DFT results

compound  space group  case  method  result  observed
alpha-As2Te3  C2/m  -2.4% biaxial strain in the (100) plane, other dimensions held  HSE06+D3  calculated energy band gap 0.6 eV  unstrained As2Te3 (C2/m): band gap = 1.0 eV (298 K)
Zn₂Hg₃Te₅  I4̄m2, #119  -  DFT (LDA)  average volume per atom 31 Å3/atom  -